Simulation summary

According to r²SCAN, the (010) surface plane of CdZnSeTe (space group Cc, #9) (17.2 Å thick film) has an ionization potential of 5.66 eV.
According to r2SCAN+SOC, the (11-20) surface plane of KIrS2 (space group R3m, #160) (16.6 Å thick film) has an ionization potential of 3.38 eV.
According to LDA, the (110) surface of Li2CaI4 (space group C2/m) (13.0 Å film) has an ionization potential of 6.65 eV.
According to r²SCAN, the (11-20) surface of KCaSbI6 (space group P312) (15.7 Å film) has an ionization potential of 6.42 eV.
According to PBEsol+D3, the (010) surface plane of Ca5S4Se (space group C2/m, #12) (6.0 Å thick film) has an ionization potential of 3.61 eV.
At the PBEsol level, the (11-20) surface plane of MgCd2SSe2 (space group P3m1, #156) (3.9 Å thick film) shows an ionization potential of 5.86 eV.
According to r²SCAN, an atomically thin sheet of Hf3ZrTiSe10 (space group Cm, #8) (2-layer) has an ionization potential of 5.73 eV.
At the MS1 level, the (010) surface plane of SnBiSe3 (space group P21/m, #11) (8.1 Å thick film) shows an ionization potential of 5.08 eV.
According to r²SCAN, the (100) surface plane of Ca2CrN3 (space group P-1, #2) (14.1 Å thick film) has an ionization potential of 2.53 eV.
According to HSE12, the (100) surface plane of Na4LiI5 (space group Immm, #71) (6.7 Å thick film) has an ionization potential of 6.29 eV.
According to PBEsol, the (100) surface of BaZnOS (space group Pca21) (6.2 Å film) has an ionization potential of 4.12 eV.
At the HSE06 level, the (010) surface plane of MgBi2O4 (space group C2/m, #12) (5.0 Å thick film) shows an ionization potential of 5.61 eV.
At the r²SCAN level, the (010) surface of CuCd2InSe4 (space group Cm) (8.4 Å film) shows an ionization potential of 5.17 eV.
According to HISS, the (100) surface plane of NaCuZrTe3 (space group Pnma, #62) (14.7 Å thick film) has an ionization potential of 4.11 eV.
At the HSEsol level, the (100) surface plane of IrSiTe (space group P21/c, #14) (11.5 Å thick film) shows an ionization potential of 5.48 eV.
At the HSE12s level, a substitutional In impurity at the Al site in a sheet of AlAsSiS (substitution level 1/12) (remark: doubtful) shows an ionization potential of 6.39 eV.
According to WC, the (100) surface plane of Pb2SeTe (space group Pmn21, #31) (4.5 Å thick film) has an ionization potential of 4.77 eV.
At the rMS-RPBEl level, the (100) surface of CsNaPtAs2 (space group Cmcm) (13.6 Å film) shows an ionization potential of 2.45 eV.
At the r2SCAN+D3(BJ) level, an atomically thin sheet of WMoVSe6 (space group Cm, #8) (2-layer) shows an ionization potential of 5.29 eV.
According to vdW-DF-cx, an atomically thin sheet of WMoS3Se (space group C2/m, #12) (3-layer) (remark: doubtful) has an ionization potential of 5.06 eV.
At the HSEsol level, the (001) surface plane of Ga4SiO8 (space group C2/m, #12) (15.1 Å thick film) shows an ionization potential of 7.78 eV.
At the LDA level, the (100) surface plane of Sn2SiGe3 (space group I-4m2, #119) (8.4 Å layer with hydrogen surface passivation) shows an ionization potential of 4.48 eV.
According to HISS, the (100) surface of GeTe (space group P4/m) (11.1 Å film) has an ionization potential of 4.85 eV.
At the r2SCAN+rVV10 level, the (100) surface plane of HgZnTe2 (space group Pmn21, #31) (4.4 Å thick film) shows an ionization potential of 5.41 eV.
At the WC level, the (110) surface of Pb7S5Se2 (space group P-1) (8.2 Å film) shows an ionization potential of 4.70 eV.
At the vdW-DF level, a film with its surfaces parallel to the (001) planes of CsHg2GaSe4 (film thickness ~9 Å, plane indexed on the ordered lattice) shows an ionization potential of 5.23 eV.
At the r²SCAN level, the (110) surface plane of In2GeTe (space group I-42d, #122) (6.8 Å thick film) shows an ionization potential of 4.85 eV.
At the MS0 level, the (11-20) surface plane of BaSrPBr (space group R3m, #160) (4.5 Å thick film) shows an ionization potential of 3.28 eV.
According to vdW-DF-cx, the (101) surface plane of MgS (space group P42/mnm, #136) (10.5 Å thick film) has an ionization potential of 6.30 eV.
According to LDA, an atomically thin sheet of WSTe (remark: doubtful) has an ionization potential of 6.02 eV.
At the rev-vdW-DF2 level, the (001) surface plane of monazite-type PbSeO4 (10.5 Å thick film) shows an ionization potential of 7.71 eV.
According to r2SCAN+D3(BJ), the (001) surface plane of SrLa2SnO6 (space group P21/c, #14) (9.0 Å thick film) has an ionization potential of 5.21 eV.